Calculated properties

At the r2SCANh level, MgB₄ [Pnma, #62] (under biaxial strain of +3.6% in the (001) plane, other dimensions fixed) shows a calculated smallest direct gap of 1.008 eV.
At the r2SCANh level, Ga₂Te₃ [I4₁md, #109] (in the Al₂Te₃ lattice) shows a calculated smallest direct gap of 1.862 eV.